Calculated properties

compound; theory; result
As impurity occupying Si site 7 in the amorphous Ti₀.₅₀Si₀.₅₀ contact film on Si (sample 14, neighbouring atoms: 6 Ti and 2 Si); PET-MAD (a learned potential, unrelaxed); segregation energy from the bulk -0.182 eV
O/Ir(1 ML)/Os/W(110) (ε = -3%); PET-MAD (a learned potential); "O adsorption energy at 1/4 ML -3.38 eV; O adsorption energy from 1/4 to 1/2 ML -2.33 eV; O adsorption energy from 1/2 to 1 ML -1.20 eV; upright O vibration at 1/4 ML 522 cm⁻¹"
substitutional In on Si site 2 (3 Co and 4 Si neighbors) in layer 1 of the a-Co₀.₅₀Si₀.₅₀/Si interface (sample 1); r2SCAN (VASP, relaxed); "segregation energy from the bulk -0.822 eV; shift of the electron barrier -0.021 eV; volume added by the dopant 5.04 Å³"
Cu Σ17(530) boundary (C in interstitial void no. 1); r2SCAN meta-GGA; "segregation energy per defect -0.596 eV; boundary energy 0.685 J/m²; excess volume 0.377 Å; specific resistance 0.3738 fΩ m²"
silicon contacted by amorphous Ti₀.₃₃Si₀.₆₇ (sample 2) with Ga in place of Si at site 1 of plane 2 (4 neighboring Si atoms); a tunnelling model on r2SCAN (VASP, unrelaxed); log10 of the contact resistivity in Ω cm² -9.27
boron diffusion via the Si⁰–Si²⁺–O pathway at the SiO₂/Si(110) interface (model E, entry 52, d(Si–Si) = 2.36 Å, ∠Si–O–Si = 146°); HSE06 hybrid DFT; "formation energy relative to the atom in crystalline Si 2.90 eV; energy change in the hop -1.07 eV; migration barrier 1.21 eV"
substitutional Al on Ge site 4 (2 Ni and 2 Ge neighbors) in layer 1 of the a-Ni₀.₅₀Ge₀.₅₀/Ge interface (sample 3); PET-MAD (a learned potential, unrelaxed); segregation energy from the bulk -0.15 eV
oxygen on two atomic layers of iridium supported on the (0001) face of osmium (strain -5%); r2SCAN (VASP, free layers: 2, k points: 12, layers: 4, spin orbit: False); "O adsorption energy at 1/4 ML -1.71 eV; O adsorption energy from 1/4 to 1/2 ML -1.02 eV; change in work function at 1/4 ML 0.20 eV; upright O vibration at 1/4 ML 571 cm⁻¹"